Task: estimate the DFT (LDA) result for TiMnO4 (P2/c, No. 13) (remark: not the ground state).
Answer: hole mass (harmonic mean over directions) 1.791 m_e and largest spin moment on one atom 2.816 μB

Q: What does DFT-HSE06 give for substitutional bismuth on the germanium site in germanium dioxide (Ama2, No. 40) (1 in 12)?
A: The lattice constant a is 8.838 Å, the lattice constant b is 9.131 Å, the lattice constant c is 5.164 Å, the mean distance from the doped site to its 4 nearest neighbours is 2.085 Å and the change in volume per atom is 3.415 %.

Q: What does DFT-r2SCAN give for the (100) face of MnAl3 (P4_2/mnm, No. 136) (12.4 Å film)?
A: The mean distance to the nearest neighbour is 2.428 Å, the distance between the film's outermost nuclei is 11.54 Å and the shortest distance between two atoms is 2.393 Å.

Q: What does PET-MAD-S 1.6 (machine-learned potential) give for HgZn4S2Te3 (R3m, No. 160)?
A: The elastic constant C44 is 21.26 GPa, the Poisson's ratio (Hill average) is 0.306, the longitudinal speed of sound in a polycrystal is 3.793 km/s, the transverse speed of sound in a polycrystal is 2.007 km/s and the elastic Debye temperature is 225.3 K.

Q: What does DFT-r2SCAN give for substitutional tin on the gallium site (site 2 of 2) in In3Ga2P4As (Cm, No. 8) (1 in 6)?
A: The lattice constant a is 13.56 Å, the lattice constant b is 4.121 Å, the lattice constant c is 10.06 Å, the mean distance from the doped site to its 4 nearest neighbours is 2.571 Å and the change in volume per atom is 2.781 %.

Q: What does vdW-DF-cx give for substitutional iodine on the selenium site (next to 3 Hf) in Hf2ZrS4Se2 (P3m1, No. 156) (1 in 8) (remark: doubtful: it includes the strain energy of another functional's geometry)?
A: The substitution energy is 0.27 eV.

Q: What does DFT (LDA) give for Ti2NSb (P6_3/mmc, No. 194) (remark: doubtful: it includes the strain energy of another functional's geometry)?
A: The formation energy is -1.35 eV/atom.

Q: What does DFT-r2SCAN give for Hf4AgPd3Cu4 (I4mm, No. 107)?
A: The bulk modulus is 158 GPa.

Task: estimate the v2-sregTM result for the (001) surface of SrMg2Pt (Cmcm) (12.2 Å film).
Answer: work function 3.39 eV

Task: estimate the DFT-PBEsol result for zirconium germanate (P4/nbm, No. 125).
Answer: computed band gap 3.58 eV

Q: What does MS-B86bl give for the neutral antimony vacancy in Sc3C2Sb (P6_3/mmc, No. 194) (36-atom cell) (remark: doubtful: the average over energy may be far from the value at the Fermi level itself, and can even change the other way)?
A: The density of states within about 0.4 eV of the Fermi level is 0.505 states/eV per atom.

Q: What does rVV10 give for Te2As2S (C2/m, No. 12)?
A: The shear modulus (Hill average) is 22.20 GPa, the Young's modulus (Hill average) is 55.70 GPa and the Poisson's ratio (Hill average) is 0.255.